Relaxed structures from a DFT study of these cases:
- a C dangling bond (backed by three Si) with P in place of the C near the interface of Al2O3 on 4H-SiC(0001)
- a C dangling bond (backed by three Si) near the interface of Al2O3 on 4H-SiC(0001)

They can include metastable forms and reference structures, such as a clean host or a free molecule. Learned potentials proposed many of the starting structures, and made any amorphous part.

A periodic cell (Al50C74H3O81PSi75), relaxed in r2SCAN:
284
Lattice="11.0974 0 0 -0.4268 11.0892 0 0.2194 0.2714 24.2736" pbc="T T T"
C 8.166 0.794 0.115
C 10.335 3.035 0.215
C 7.275 3.697 0.194
C 4.278 4.423 0.175
C 6.427 6.653 0.221
C 0.471 8.238 0.198
C 8.655 8.942 0.249
C 5.577 9.618 0.177
C 0.057 0.07 0.291
C 5.16 1.495 0.314
C 3.413 7.513 0.29
C 2.595 10.477 0.289
C 2.211 2.323 0.382
C 1.33 5.227 0.378
Si 6.477 0.254 0.8
Si 8.601 2.509 0.784
Si 5.585 3.238 0.838
Si 4.704 6.183 0.769
Si 6.875 8.392 0.791
Si 8.989 10.696 0.85
Si 0.459 1.811 0.879
Si 7.597 5.39 0.902
Si 1.699 7.014 0.877
Si 3.918 9.202 0.907
Si 0.892 9.907 0.887
Si 3.487 1.062 0.989
Si 2.65 4.037 1.008
Si 9.952 7.821 0.99
Si 10.783 4.639 1.075
C 6.464 0.287 2.723
C 8.594 2.512 2.72
C 5.594 3.256 2.749
C 4.722 6.214 2.711
C 6.897 8.429 2.71
C 3.469 1.048 2.833
C 0.489 1.791 2.78
C 7.717 5.457 2.78
C 1.744 6.962 2.781
C 9.878 7.702 2.834
C 3.886 9.197 2.781
C 0.912 9.919 2.781
C 9.017 10.661 2.752
C 2.615 4.013 2.855
C 10.721 4.726 2.894
Si 1.753 0.55 3.425
Si 9.864 1.296 3.394
Si 6.887 2.018 3.364
Si 3.909 2.777 3.442
Si 8.989 4.223 3.424
Si 6.002 4.983 3.394
Si 3.038 5.749 3.422
Si 8.151 7.195 3.393
Si 5.177 7.937 3.361
Si 2.183 8.685 3.417
Si 10.296 9.441 3.423
Si 7.31 10.154 3.375
Si 4.34 10.901 3.417
Si 0.913 3.493 3.473
Si 0.057 6.47 3.457
C 1.757 0.548 5.312
C 9.866 1.294 5.295
C 6.879 2.022 5.275
C 3.899 2.769 5.323
C 0.91 3.499 5.344
C 9.002 4.238 5.312
C 6.014 4.988 5.29
C 3.039 5.734 5.314
C 0.052 6.465 5.333
C 8.155 7.201 5.289
C 5.173 7.94 5.272
C 2.185 8.68 5.309
C 10.295 9.432 5.307
C 7.307 10.154 5.277
C 4.324 10.899 5.303
Si 6.457 0.297 5.916
Si 3.468 1.04 5.933
Si 0.476 1.774 5.944
Si 8.576 2.516 5.928
Si 5.61 3.261 5.925
Si 2.619 4.004 5.946
Si 10.715 4.735 5.946
Si 7.725 5.479 5.923
Si 4.747 6.223 5.929
Si 1.76 6.958 5.949
Si 9.862 7.702 5.928
Si 6.876 8.433 5.917
Si 3.897 9.171 5.926
Si 0.907 9.911 5.937
Si 9.008 10.658 5.921
C 6.447 0.294 7.801
C 3.466 1.041 7.813
C 0.481 1.773 7.825
C 8.573 2.517 7.816
C 5.612 3.267 7.811
C 2.617 4 7.829
C 10.717 4.733 7.827
C 7.735 5.485 7.806
C 4.749 6.222 7.818
C 1.759 6.948 7.831
C 9.863 7.705 7.805
C 6.872 8.433 7.806
C 3.891 9.172 7.821
C 0.909 9.902 7.819
C 9.007 10.658 7.806
Si 8.141 0.788 8.443
Si 5.178 1.538 8.431
Si 10.284 3 8.442
Si 4.329 4.494 8.448
Si 9.439 5.985 8.447
Si 8.577 8.931 8.442
Si 10.723 11.13 8.441
Si 2.193 2.273 8.453
Si 7.313 3.776 8.46
Si 1.33 5.222 8.464
Si 6.46 6.707 8.46
Si 3.466 7.448 8.46
Si 0.473 8.175 8.455
Si 5.598 9.66 8.462
Si 2.612 10.41 8.457
C 8.119 0.782 10.338
C 5.176 1.551 10.302
C 10.271 2.986 10.323
C 4.328 4.487 10.343
C 9.456 6 10.318
C 6.465 6.702 10.346
C 0.481 8.162 10.348
C 8.572 8.937 10.32
C 10.726 11.116 10.324
C 2.198 2.279 10.362
C 7.321 3.796 10.376
C 1.329 5.204 10.367
C 3.455 7.442 10.358
C 5.586 9.654 10.368
C 2.61 10.421 10.361
Si 0.474 1.761 10.91
Si 8.553 2.503 10.903
Si 5.62 3.266 10.931
Si 10.69 4.727 10.947
Si 8.995 10.656 10.914
Si 6.405 0.294 10.984
Si 3.488 1.063 10.964
Si 2.623 4.002 10.954
Si 7.786 5.54 11.039
Si 4.763 6.219 10.955
Si 1.75 6.919 10.971
Si 9.856 7.722 10.965
Si 6.873 8.422 11.002
Si 3.878 9.163 10.963
Si 0.906 9.882 10.956
H 0.502 1.716 12.385
H 4.731 6.192 12.447
O 10.586 4.669 12.53
O 9.069 10.738 12.548
O 6.181 0.349 12.615
O 3.63 1.151 12.641
O 8.432 2.445 12.565
O 5.604 3.193 12.604
O 2.77 4.016 12.635
O 1.828 6.872 12.634
O 9.746 7.899 12.618
O 6.909 8.286 12.601
O 3.759 9.253 12.615
O 0.887 9.686 12.6
O 8.007 5.7 12.671
Al 4.251 10.826 13.481
Al 4.003 2.899 13.571
Al 8.115 7.433 13.562
Al 9.351 4.122 13.66
Al 2.002 8.487 13.68
Al 10.166 9.443 13.693
Al 9.564 1.057 13.754
Al 6.901 2.365 13.757
Al 2.549 5.428 13.933
O 10.321 2.634 14.141
O 10.489 11.135 14.403
O 7.959 1.034 14.607
O 5.133 1.946 14.643
O 7.733 3.776 14.592
O 8.695 8.92 14.615
O 2.712 10.151 14.595
O 3.93 4.396 14.732
O 2.875 7.091 14.728
O 0.464 8.755 14.771
O 2.041 1.706 14.87
Al 1.103 11.079 14.866
O 1.258 4.566 14.96
O 9.756 5.25 15.041
Al 0.703 2.819 15.059
O 5.159 10.448 15.125
O 7.614 6.829 15.235
Al 7.936 5.145 15.725
Al 6.678 11.185 15.775
Al 0.126 5.507 15.976
Al 3.825 9.616 16.058
Al 8.141 8.395 16.217
Al 4.731 1.395 16.259
Al 4.437 4.404 16.42
Al 2.836 7.169 16.487
O 10.962 2.397 16.638
O 0.97 6.898 16.628
Al 0.37 8.626 16.597
O 0.588 10.684 16.605
O 6.227 4.389 16.758
O 4.529 8.007 16.816
O 2.309 8.889 16.838
O 6.394 1.387 16.894
O 7.365 10.023 16.895
O 3.475 11.122 17.015
O 4.039 2.788 17.146
O 9.7 8.468 17.144
O 8.884 5.07 17.308
O 3.249 5.54 17.262
Al 0.237 0.946 17.559
O 0.339 4.713 17.63
Al 6.849 2.953 17.691
O 7.288 7.458 17.701
Al 10.035 3.577 17.755
Al 1.924 10.446 17.846
O 8.528 2.628 18.082
Al 5.626 7.785 18.194
Al 8.637 6.487 18.345
O 1.848 1.094 18.37
Al 1.872 5.175 18.404
O 9.659 11.234 18.54
Al 3.26 2.129 18.592
O 0.578 9.076 18.613
Al 7.117 10.32 18.676
O 5.541 9.484 18.884
Al 9.897 9.075 18.972
O 10.624 2.636 19.247
O 2.356 3.566 19.214
O 2.704 9.983 19.334
Al 9.149 1.468 19.401
O 6.155 3.459 19.354
O 9.822 7.239 19.406
O 7.362 0.816 19.546
O 4.589 1.188 19.473
O 5.35 6.467 19.499
O 8.184 9.307 19.599
O 8.109 5.532 19.741
O 1.71 6.445 19.661
Al 4.306 10.472 19.667
Al 1.776 8.424 19.83
Al 6.461 5.12 19.93
Al 0.988 2.87 20.151
Al 5.911 2.043 20.446
O 3.362 8.123 20.632
Al 9.428 6.28 20.906
O 10.199 9.691 20.945
O 1.513 1.376 21.039
Al 4.434 6.894 21.046
O 9.614 1.144 21.198
O 0.674 4.216 21.215
Al 1.536 5.823 21.413
Al 8.507 9.191 21.394
O 4.506 10.327 21.432
Al 11.159 0.256 21.486
O 1.359 9.126 21.514
O 4.417 2.558 21.597
O 3.444 5.468 21.583
O -0.039 6.85 21.686
O 8.277 7.406 21.685
O 7.186 2.318 21.787
O 6.438 5.148 21.773
O 9.219 4.616 21.902
O 5.729 7.878 21.851
Al 3.017 9.336 22.047
O 7.258 10.358 21.962
Al 2.982 1.442 22.123
Al 8.256 0.937 22.373
Al 7.644 3.939 22.488
Al -0.01 8.521 22.513
Al 5.745 9.595 22.483
Al 3.933 4.066 22.612
Al 6.892 6.783 22.563
Al 10.801 4.334 22.764
O 2.764 10.966 23.042
O 0.4 0.348 23.141
O 3.518 8.054 23.138
O 9.356 9.176 23.116
O 2.617 2.809 23.185
O 1.307 5.265 23.226
H 5.348 1.761 23.494
P 9.686 6.243 24.25

A periodic cell (Al50C74H3O81PSi75, charge +2), relaxed in r2SCAN:
284
Lattice="11.0974 0 0 -0.4268 11.0892 0 0.2194 0.2714 24.2736" pbc="T T T"
C 8.163 0.79 0.111
C 10.33 3.031 0.204
C 7.274 3.698 0.188
C 4.276 4.431 0.171
C 6.43 6.657 0.214
C 0.465 8.241 0.192
C 8.656 8.933 0.239
C 5.575 9.622 0.173
C 0.044 0.065 0.264
C 5.16 1.501 0.309
C 3.411 7.528 0.282
C 2.59 10.489 0.276
C 2.209 2.33 0.365
C 1.318 5.224 0.355
Si 6.478 0.253 0.798
Si 8.598 2.504 0.782
Si 5.59 3.24 0.838
Si 4.711 6.183 0.771
Si 6.872 8.391 0.791
Si 0.469 1.816 0.88
Si 7.598 5.386 0.904
Si 1.703 7.016 0.878
Si 3.926 9.21 0.912
Si 0.905 9.904 0.889
Si 8.982 10.694 0.857
Si 3.495 1.066 0.99
Si 2.662 4.037 1.009
Si 9.958 7.816 0.995
Si 10.781 4.629 1.076
C 6.46 0.291 2.721
C 8.591 2.514 2.716
C 5.591 3.26 2.747
C 4.719 6.22 2.708
C 6.894 8.432 2.709
C 3.466 1.052 2.83
C 0.486 1.789 2.774
C 2.611 4.015 2.85
C 7.714 5.459 2.78
C 1.742 6.962 2.778
C 9.876 7.704 2.835
C 3.883 9.201 2.782
C 0.909 9.923 2.774
C 9.014 10.662 2.752
C 10.719 4.725 2.891
Si 1.755 0.55 3.429
Si 9.862 1.296 3.395
Si 6.887 2.019 3.366
Si 3.912 2.779 3.445
Si 8.987 4.222 3.426
Si 6.003 4.984 3.397
Si 3.039 5.751 3.428
Si 8.149 7.195 3.395
Si 5.178 7.939 3.365
Si 2.184 8.686 3.418
Si 10.294 9.441 3.426
Si 7.308 10.154 3.378
Si 4.343 10.904 3.421
Si 0.913 3.493 3.476
Si 0.055 6.468 3.458
C 1.754 0.55 5.311
C 9.864 1.298 5.292
C 6.876 2.026 5.273
C 3.896 2.772 5.322
C 0.908 3.501 5.342
C 8.998 4.241 5.31
C 6.01 4.991 5.289
C 3.035 5.736 5.314
C 0.049 6.466 5.33
C 8.152 7.204 5.287
C 5.17 7.942 5.272
C 2.182 8.682 5.305
C 10.293 9.435 5.306
C 7.304 10.157 5.276
C 4.321 10.902 5.302
Si 6.454 0.301 5.919
Si 3.463 1.044 5.937
Si 0.472 1.778 5.948
Si 8.572 2.52 5.931
Si 5.606 3.265 5.929
Si 10.71 4.738 5.949
Si 7.72 5.483 5.926
Si 4.742 6.227 5.934
Si 9.857 7.706 5.93
Si 6.872 8.437 5.919
Si 3.892 9.175 5.929
Si 0.902 9.915 5.941
Si 9.004 10.663 5.924
Si 2.614 4.008 5.952
Si 1.754 6.961 5.952
C 6.446 0.296 7.8
C 3.464 1.043 7.813
C 0.479 1.774 7.825
C 8.571 2.519 7.816
C 5.61 3.269 7.811
C 2.615 4.001 7.83
C 10.715 4.734 7.826
C 7.733 5.486 7.805
C 4.746 6.222 7.818
C 1.757 6.949 7.83
C 9.862 7.706 7.803
C 6.871 8.435 7.804
C 3.888 9.173 7.819
C 0.908 9.903 7.819
C 9.006 10.66 7.804
Si 8.137 0.792 8.449
Si 5.174 1.541 8.437
Si 10.279 3.003 8.449
Si 8.573 8.936 8.447
Si 10.72 11.135 8.448
Si 2.189 2.276 8.462
Si 7.307 3.78 8.468
Si 4.324 4.497 8.457
Si 1.325 5.225 8.471
Si 9.434 5.99 8.452
Si 6.453 6.712 8.465
Si 3.46 7.451 8.467
Si 0.469 8.179 8.461
Si 5.593 9.664 8.466
Si 2.608 10.413 8.464
C 8.118 0.783 10.338
C 5.176 1.551 10.302
C 10.27 2.985 10.324
C 4.325 4.487 10.346
C 9.452 6.003 10.317
C 6.462 6.705 10.344
C 0.48 8.162 10.346
C 8.571 8.94 10.319
C 10.728 11.117 10.325
C 2.199 2.278 10.363
C 7.317 3.799 10.377
C 1.326 5.204 10.368
C 3.454 7.441 10.358
C 5.585 9.655 10.362
C 2.61 10.421 10.36
Si 0.478 1.76 10.92
Si 8.555 2.503 10.915
Si 5.62 3.263 10.947
Si 9 10.655 10.925
Si 6.409 0.29 10.992
Si 3.49 1.059 10.974
Si 2.624 3.999 10.966
Si 10.69 4.724 10.954
Si 7.785 5.54 11.05
Si 4.764 6.216 10.966
Si 1.751 6.916 10.981
Si 9.859 7.719 10.975
Si 6.876 8.422 11.009
Si 3.881 9.159 10.973
Si 0.91 9.877 10.966
H 0.508 1.717 12.393
O 10.571 4.675 12.533
H 4.736 6.194 12.455
O 6.182 0.341 12.614
O 3.63 1.143 12.642
O 8.431 2.45 12.568
O 5.598 3.188 12.61
O 2.765 4.012 12.639
O 1.827 6.869 12.636
O 9.745 7.899 12.619
O 6.906 8.294 12.603
O 3.767 9.251 12.617
O 0.89 9.676 12.602
O 9.07 10.742 12.552
O 7.993 5.716 12.671
Al 4.256 10.82 13.492
Al 3.986 2.885 13.592
Al 8.11 7.439 13.571
Al 9.358 4.11 13.681
Al 1.997 8.477 13.696
Al 10.179 9.436 13.708
Al 9.574 1.049 13.771
Al 6.901 2.369 13.771
Al 2.554 5.424 13.947
O 10.334 2.628 14.139
O 10.512 11.132 14.398
O 7.964 1.034 14.608
O 5.139 1.937 14.644
O 7.738 3.777 14.595
O 8.696 8.926 14.615
O 2.714 10.151 14.596
O 3.932 4.391 14.734
O 2.877 7.089 14.729
O 0.461 8.728 14.773
O 2.067 1.728 14.856
Al 1.124 11.101 14.871
O 1.259 4.571 14.96
O 9.757 5.249 15.048
Al 0.714 2.826 15.063
O 5.163 10.444 15.127
O 7.616 6.832 15.238
Al 7.932 5.147 15.731
Al 6.686 11.179 15.775
Al 0.129 5.511 15.979
Al 3.831 9.615 16.062
Al 8.146 8.394 16.218
Al 4.742 1.39 16.263
Al 4.446 4.405 16.419
Al 2.846 7.168 16.489
O 10.973 2.39 16.636
O 0.984 6.891 16.645
Al 0.381 8.618 16.597
O 0.603 10.693 16.602
O 6.238 4.392 16.753
O 4.536 8.008 16.812
O 2.313 8.888 16.84
O 6.404 1.381 16.896
O 7.371 10.021 16.898
O 3.482 11.121 17.022
O 4.053 2.787 17.144
O 9.708 8.466 17.14
O 8.882 5.061 17.314
O 3.261 5.539 17.26
Al 0.247 0.944 17.563
O 0.339 4.707 17.627
Al 6.862 2.953 17.678
Al 10.039 3.571 17.749
O 7.299 7.458 17.704
Al 1.93 10.446 17.848
O 8.537 2.614 18.075
Al 5.636 7.785 18.182
Al 8.646 6.484 18.343
O 1.854 1.095 18.384
Al 1.874 5.176 18.387
Al 3.269 2.132 18.584
O 0.579 9.083 18.614
O 9.675 11.223 18.553
Al 7.117 10.32 18.673
O 5.547 9.479 18.89
Al 9.896 9.075 18.951
O 10.627 2.63 19.248
O 2.366 3.569 19.21
O 6.17 3.454 19.346
O 2.712 9.973 19.334
Al 9.157 1.465 19.395
O 9.826 7.244 19.409
O 4.591 1.19 19.478
O 5.357 6.462 19.486
O 7.364 0.815 19.557
O 8.19 9.313 19.597
O 8.116 5.535 19.748
O 1.711 6.444 19.65
Al 4.31 10.476 19.656
Al 1.777 8.421 19.819
Al 6.468 5.114 19.914
Al 1 2.862 20.134
Al 5.934 2.033 20.426
O 3.349 8.108 20.645
Al 9.43 6.281 20.898
Al 4.439 6.882 21.013
O 10.2 9.673 20.974
O 1.516 1.375 21.052
O 9.622 1.136 21.199
O 0.69 4.207 21.212
Al 1.544 5.82 21.387
Al 8.498 9.187 21.381
O 4.498 10.328 21.43
Al 11.167 0.248 21.466
O 1.36 9.142 21.511
O 4.43 2.561 21.6
O 3.446 5.47 21.581
O -0.031 6.841 21.693
O 8.282 7.405 21.695
O 7.191 2.314 21.789
O 6.434 5.142 21.768
O 9.223 4.615 21.907
O 5.716 7.871 21.85
Al 3.02 9.334 22.029
O 7.255 10.351 21.965
Al 3.004 1.446 22.104
Al 8.256 0.931 22.356
Al 7.644 3.937 22.473
Al 6.886 6.778 22.548
Al -0.019 8.529 22.48
Al 5.738 9.59 22.471
Al 3.95 4.069 22.594
Al 10.807 4.319 22.738
O 2.76 10.972 23.048
O 0.373 0.328 23.142
O 9.343 9.172 23.128
O 2.623 2.808 23.186
O 1.31 5.258 23.226
O 3.514 8.076 23.152
H 5.35 1.769 23.489
P 9.684 6.243 24.249

A periodic cell (Al50C74H3O81PSi75, charge +3, net moment 1 μB), relaxed in r2SCAN:
284
Lattice="11.0974 0 0 -0.4268 11.0892 0 0.2194 0.2714 24.2736" pbc="T T T"
C 8.154 0.794 0.115
C 0.044 0.021 0.248
C 10.316 3.031 0.195
C 7.266 3.706 0.188
C 4.271 4.432 0.171
C 6.434 6.671 0.215
C 0.47 8.228 0.18
C 8.687 8.935 0.229
C 5.571 9.63 0.175
C 5.15 1.505 0.31
C 3.411 7.527 0.281
C 2.587 10.486 0.274
C 2.199 2.319 0.357
C 1.316 5.219 0.354
Si 6.461 0.262 0.804
Si 8.583 2.518 0.785
Si 5.58 3.245 0.838
Si 4.706 6.187 0.768
Si 6.847 8.407 0.807
Si 0.447 1.828 0.867
Si 7.593 5.394 0.906
Si 1.703 7.006 0.871
Si 3.917 9.209 0.909
Si 0.907 9.883 0.894
Si 8.952 10.731 0.889
Si 3.484 1.065 0.989
Si 2.652 4.034 1.003
Si 9.975 7.812 1.005
Si 10.775 4.635 1.07
C 6.452 0.294 2.723
C 8.582 2.517 2.717
C 5.584 3.262 2.746
C 4.715 6.22 2.705
C 6.891 8.437 2.713
C 3.458 1.051 2.828
C 0.474 1.779 2.76
C 2.603 4.011 2.845
C 7.708 5.462 2.78
C 1.737 6.96 2.774
C 9.874 7.704 2.839
C 3.877 9.202 2.78
C 0.903 9.917 2.776
C 9.004 10.662 2.758
C 10.711 4.723 2.886
Si 1.748 0.547 3.424
Si 9.851 1.304 3.399
Si 6.876 2.023 3.367
Si 3.903 2.778 3.443
Si 8.979 4.225 3.425
Si 5.995 4.985 3.396
Si 3.032 5.748 3.422
Si 8.145 7.195 3.396
Si 5.168 7.938 3.365
Si 2.179 8.682 3.417
Si 10.291 9.439 3.429
Si 7.292 10.158 3.386
Si 4.332 10.905 3.421
Si 0.905 3.491 3.467
Si 0.053 6.465 3.458
C 1.745 0.55 5.307
C 9.856 1.299 5.293
C 6.868 2.027 5.273
C 3.889 2.772 5.32
C 0.899 3.498 5.336
C 8.991 4.242 5.309
C 6.004 4.992 5.288
C 3.029 5.735 5.31
C 0.043 6.465 5.329
C 8.146 7.205 5.287
C 5.163 7.942 5.27
C 2.175 8.681 5.305
C 10.285 9.436 5.307
C 7.296 10.158 5.279
C 4.314 10.902 5.302
Si 6.444 0.304 5.919
Si 3.455 1.044 5.934
Si 0.466 1.778 5.946
Si 8.563 2.522 5.931
Si 5.598 3.267 5.927
Si 2.607 4.007 5.947
Si 10.703 4.737 5.946
Si 7.713 5.484 5.924
Si 4.734 6.226 5.931
Si 1.749 6.96 5.95
Si 9.851 7.706 5.928
Si 6.865 8.436 5.918
Si 3.885 9.175 5.927
Si 0.896 9.915 5.939
Si 8.997 10.663 5.925
C 6.439 0.296 7.8
C 3.456 1.042 7.811
C 0.473 1.774 7.823
C 8.563 2.52 7.816
C 5.602 3.269 7.81
C 2.607 4 7.827
C 10.708 4.734 7.825
C 7.726 5.487 7.804
C 4.739 6.222 7.816
C 1.75 6.948 7.829
C 9.855 7.707 7.801
C 6.864 8.435 7.803
C 3.882 9.172 7.817
C 0.901 9.903 7.817
C 9 10.661 7.805
Si 5.164 1.543 8.437
Si 10.271 3.005 8.449
Si 8.565 8.938 8.447
Si 10.713 11.137 8.448
Si 8.129 0.794 8.451
Si 2.182 2.278 8.461
Si 7.297 3.782 8.469
Si 4.314 4.498 8.457
Si 1.317 5.226 8.471
Si 9.425 5.992 8.452
Si 6.443 6.714 8.463
Si 3.452 7.452 8.466
Si 0.462 8.181 8.46
Si 5.584 9.666 8.465
Si 2.6 10.415 8.463
C 8.112 0.784 10.338
C 5.17 1.55 10.301
C 10.265 2.984 10.324
C 4.318 4.486 10.345
C 9.444 6.005 10.316
C 6.453 6.705 10.341
C 0.475 8.162 10.344
C 8.565 8.941 10.318
C 10.725 11.117 10.325
C 2.194 2.276 10.361
C 7.309 3.801 10.377
C 1.318 5.202 10.368
C 3.448 7.439 10.357
C 5.578 9.654 10.359
C 2.605 10.419 10.358
Si 0.476 1.757 10.925
Si 8.551 2.502 10.921
Si 8.999 10.654 10.931
Si 6.407 0.286 10.997
Si 3.487 1.054 10.978
Si 5.614 3.259 10.955
Si 2.619 3.995 10.972
Si 10.685 4.72 10.958
Si 4.759 6.211 10.971
Si 1.747 6.912 10.986
Si 9.858 7.716 10.981
Si 6.875 8.419 11.013
Si 3.878 9.154 10.978
Si 0.907 9.873 10.97
Si 7.781 5.539 11.056
H 0.508 1.717 12.396
O 10.554 4.679 12.534
H 4.735 6.192 12.459
O 6.177 0.336 12.614
O 3.625 1.136 12.642
O 8.425 2.454 12.57
O 5.588 3.184 12.614
O 2.757 4.008 12.641
O 1.823 6.867 12.637
O 9.741 7.9 12.62
O 6.898 8.297 12.604
O 3.765 9.249 12.617
O 0.889 9.671 12.602
O 9.068 10.744 12.555
O 7.979 5.727 12.671
Al 4.253 10.817 13.498
Al 3.967 2.873 13.605
Al 8.104 7.443 13.576
Al 9.358 4.103 13.693
Al 1.994 8.475 13.703
Al 10.181 9.433 13.716
Al 9.575 1.045 13.779
Al 6.895 2.372 13.776
Al 2.554 5.423 13.953
O 10.337 2.625 14.138
O 10.52 11.131 14.396
O 7.963 1.036 14.607
O 5.136 1.93 14.644
O 7.735 3.778 14.596
O 8.69 8.93 14.612
O 2.711 10.153 14.596
O 3.928 4.388 14.735
O 2.877 7.089 14.73
O 2.078 1.744 14.842
O 0.458 8.719 14.774
Al 1.131 11.115 14.873
O 1.256 4.575 14.96
Al 0.717 2.831 15.063
O 9.755 5.245 15.055
O 5.163 10.44 15.127
O 7.615 6.834 15.24
Al 7.925 5.148 15.735
Al 6.684 11.178 15.771
Al 0.128 5.514 15.982
Al 3.831 9.615 16.065
Al 8.144 8.396 16.216
Al 4.745 1.391 16.268
Al 4.447 4.407 16.42
Al 2.848 7.168 16.492
O 10.979 2.39 16.635
Al 0.385 8.617 16.596
O 0.611 10.707 16.602
O 0.986 6.891 16.65
O 6.239 4.394 16.75
O 4.534 8.011 16.814
O 2.311 8.89 16.84
O 6.406 1.38 16.898
O 7.37 10.023 16.895
O 3.481 11.124 17.023
O 4.055 2.789 17.145
O 9.71 8.473 17.13
O 8.874 5.056 17.32
O 3.262 5.539 17.261
Al 0.252 0.95 17.572
O 0.337 4.707 17.629
Al 6.867 2.955 17.674
Al 10.04 3.57 17.747
O 7.298 7.46 17.705
Al 1.932 10.449 17.848
O 8.541 2.607 18.072
Al 5.635 7.786 18.181
Al 8.639 6.479 18.343
O 1.855 1.098 18.404
Al 1.874 5.176 18.387
Al 3.274 2.136 18.585
O 0.576 9.086 18.613
O 9.688 11.218 18.565
Al 7.105 10.328 18.663
Al 9.891 9.073 18.927
O 5.544 9.481 18.894
O 10.631 2.623 19.245
O 2.368 3.569 19.216
O 6.175 3.456 19.343
O 2.711 9.972 19.333
Al 9.159 1.463 19.392
O 9.818 7.249 19.402
O 4.59 1.191 19.485
O 5.355 6.464 19.486
O 7.364 0.818 19.56
O 1.711 6.446 19.648
O 8.188 9.323 19.581
Al 4.307 10.478 19.659
O 8.112 5.542 19.757
Al 1.779 8.42 19.81
Al 6.464 5.116 19.914
Al 1.002 2.855 20.134
Al 5.945 2.033 20.419
O 3.347 8.112 20.648
Al 9.43 6.288 20.894
Al 4.437 6.885 21.011
O 10.185 9.653 20.999
O 1.501 1.369 21.089
O 9.625 1.131 21.198
O 0.686 4.204 21.207
Al 8.473 9.191 21.35
Al 1.545 5.816 21.382
O 4.487 10.339 21.44
Al 10.737 11.321 21.441
O 1.356 9.155 21.498
O 4.439 2.568 21.6
O 3.444 5.473 21.582
O -0.032 6.84 21.686
O 8.29 7.421 21.702
O 7.197 2.319 21.79
O 6.431 5.15 21.77
O 5.718 7.878 21.846
O 9.22 4.629 21.914
Al 3.013 9.335 22.025
O 7.25 10.354 21.965
Al 3.029 1.449 22.096
Al 8.255 0.934 22.353
Al 7.641 3.944 22.473
Al 6.886 6.785 22.546
Al -0.012 8.522 22.46
Al 5.73 9.594 22.471
Al 3.952 4.075 22.592
Al 10.806 4.321 22.73
O 2.726 10.975 23.05
O 2.625 2.803 23.182
O 1.301 5.256 23.222
O 3.517 8.084 23.152
O 9.311 9.167 23.157
O -0.163 11.289 23.152
H 5.346 1.771 23.489
P 9.677 6.25 24.248
